First-principles data

- amorphous Ga2O3, O atom (bonded to 3 Ga; 2.39 Å from the defect) at interstitial H (charge +1; as a hydroxyl; nearest metals Ga at 2.3 Å, Ga at 2.6 Å, Ga at 2.7 Å, Ga at 2.7 Å and Ga at 2.9 Å): HSE06 on r2SCAN geometries (remark: such values missed their lab check; a learned potential made the glass) ¹⁷O C_Q 4.74 MHz
- reaction N(CH3)2* → CH3NCH2* + H* on Al-terminated D023-ZrAl3(110): r2SCAN+rVV10//rev-vdW-DF2 (remark: the same calculation in rev-vdW-DF2 missed its lab check) Ea from the adsorbed reactant 1.67 eV
- a-In–Ga–Zn–O with cation ratio In:Ga:Zn = 1:2:1, In atom (bonded to 6 O; to 7 O without the defect; 2.39 Å from the defect) at an O vacancy (charge +2; the missing O was bonded to 1 In and 2 Ga; nearest metals In at 2.4 Å, Ga at 2.4 Å, Zn at 2.7 Å, Zn at 2.8 Å and Zn at 3.0 Å): DFT-r2SCAN (remark: such values missed their lab check, which had only other elements; a learned potential made the glass) ¹¹⁵In NQCC (C_Q) -188 MHz, asymmetry parameter of the nuclear quadrupole interaction 0.56
- an extra Ni atom in amorphous AlN, mean over cells' lowest sites: PBEsol on r2SCAN geometries (remark: not checked against measurements; a learned potential made the glass) trap level Et − Ev (+2/+1) 0.41 eV, trap level Et − Ev (+1/0) 0.63 eV
- monoclinic HfO2 (P21/c), W on Hf's site next to a vacancy of O, on the O site with 4 Hf neighbours at a mean 2.20 Å, net spin 1 μB at charge +1 and 2 μB at charge 0: DFT-HSE06 (remark: such barriers missed their lab check, and real ones can be far lower) electron capture barrier Eb (classical, CCD, initial charge state q = +1) 0.40 eV, Marcus-theory energy barrier to electron capture, initial charge +1 0.38 eV
- amorphous In-Ga-Zn oxide (In:Ga:Zn = 2:1:3), O atom (bonded to 2 In and 2 Zn at 2.06 to 2.16 Å), defect-free, quenched sample 4: LAK on r2SCAN geometries (remark: such values missed their lab check; a learned potential made the glass) ¹⁷O C_Q 5.94 MHz
- amorphous In-Ga-Zn oxide (In:Ga:Zn = 2:1:2), O atom (bonded to 1 Ga and 3 Zn; 3.54 Å from the defect) at interstitial H (charge -1; as a hydroxyl; nearest metals Zn at 2.4 Å, In at 2.5 Å, Zn at 2.6 Å, Zn at 3.0 Å and In at 3.0 Å): LAK on r2SCAN geometries (remark: such values missed their lab check; a learned potential made the glass; it may ionize in a larger cell; metals trap two of the electrons, and in HSE06 such forms are almost never as stable as charge +1; includes a lasting rearrangement of the glass; the sign means little, as η is near 1) ¹⁷O C_Q 2.96 MHz
- monoclinic ZrO2, F–Ti complex (F_O–Ti_Zr), charge 0, spin 1/2, on the O site with 3 Zr at a mean 2.09 Å, about C1 symmetry, nucleus: Zr with 7 O at 2.06 to 2.29 Å, 3.38 Å from the atom with the most spin: PBEsol on HSE06 geometries Voronoi spin population of the atom 0.009 electrons